First-principles data

We ran DFT (r2SCAN) on palladium monogermanide (P6_3/mmc, hexagonal) and found that its density of states at the Fermi level is 0.39 per eV per atom.

When MgZrRh2 (P4/mmm, tetragonal) is calculated with DFT (r2SCAN), the electric field gradient asymmetry η at the rhodium nucleus is 0.00.

When Mg2Pt2Al3 (C2/m, monoclinic) is calculated with DFT (r2SCAN), the Re ε_r at 633 nm wavelength is -1.8 and the imaginary part of the dielectric function at 633 nm is 20.

When Sr2PtAl3 (P6_3/mmc, hexagonal) is calculated with DFT (r2SCAN), the Sr-4d N(E_F) per eV per Sr atom is 0.30, the Pt-5d N(E_F) per eV per Pt atom is 0.16 and the Al-3p N(E_F) per eV per Al atom is 0.28.

In experiments on Ni0.75Pt0.25 (alloy), the saturation moment per atom is 0.44 μB. When Ni3Pt (Pmmm, orthorhombic) is calculated with DFT (r2SCAN), the magnetic moment per atom is 0.70 Bohr magnetons per atom.

We ran DFT (r2SCAN) on Ca2ZnP2 (P2_1/c, monoclinic) and found that its enthalpy of formation is -1.13 eV atom⁻¹.

We ran r2SCAN+U on Sr2CoSbO6 (I4/mmm, tetragonal) and found that its shortest Co–O distance is 1.89 Å, its shortest Sb–O distance is 1.96 Å and its shortest Sr–O distance is 2.78 Å.

When Y2RhAu3Ga4 (P-4m2, tetragonal) is calculated with DFT (r2SCAN), the imaginary part of the interband dielectric function at 0.5 eV is 72, the imaginary part of the interband dielectric function at 0.75 eV is 37, the imaginary part of the interband dielectric function at 1 eV is 30, the imaginary part of the interband dielectric function at 1.25 eV is 23, the imaginary part of the interband dielectric function at 1.5 eV is 20 and the imaginary part of the interband dielectric function at 2 eV is 15.

When CrPd9Sn2 (P4/mmm, tetragonal) is calculated with DFT (r2SCAN), the single-crystal elastic constant C11 is 206 GPa, the single-crystal elastic constant C12 is 151 GPa, the single-crystal elastic constant C13 is 142 GPa, the single-crystal elastic constant C33 is 214 GPa, the single-crystal elastic constant C44 is 75.1 GPa and the single-crystal elastic constant C66 is 74.7 GPa.

We ran DFT (r2SCAN) on magnesium orthosilicate (Cmc2_1, orthorhombic) and found that its conduction-band density-of-states effective mass is 0.39 m_0, its effective density of states in the conduction band at 300 K is 6.1e+18 cm⁻³, its energy difference between the first and second conduction bands is 1.63 eV, its hole effective mass is 2.1 m_0, its valence-band density-of-states effective mass is 5.9 m_0 and its effective density of states at the valence band edge at 300 K is 3.6e+20 cm⁻³.

When Ba2LaReO6 (Fm-3m, cubic) is calculated with DFT (r2SCAN), the compression modulus is 138 GPa.

We ran DFT (r2SCAN) on Ir5Sn6Bi (I4mm) and found that its compression modulus is 151 GPa.

When Sr2WO5 (Cmcm, orthorhombic) is calculated with DFT (r2SCAN), the tungsten 5d occupation number per atom is 3.0, the normalized first moment of the occupied W 5d projected density of states about the VBM is -3.83 eV, the oxygen 2p occupation number per atom is 5.0 and the normalized first moment of the occupied O 2p projected density of states about the VBM is -1.84 eV.

We ran DFT (r2SCAN) on Sr3Pt8Au (R3m, rhombohedral) and found that its bare conduction-electron plasma energy E_p is 4.05 eV, its unscreened plasma energy (minimum over polarisation directions) is 3.93 eV, its lowest plasmon energy ħω_pl is 23.42 eV, its plasmonic quality factor −ε_1/ε_2 at 633 nm is 0.27, its solar absorptance of an opaque sample is 40 % and its visible transmittance T_vis at a film thickness of 10 nm is 25 %.

When TlCd3Cl7 (C2/m, monoclinic) is calculated with r2SCAN+rVV10, the valence-band separation E_v1 − E_v2 is 0.22 eV.

We ran hybrid DFT (HSE06) on CsDy2CuS4 (Cmcm) (remark: 4f levels left out) and found that its theoretical smallest direct band-gap energy E_g,dir is 2.03 eV.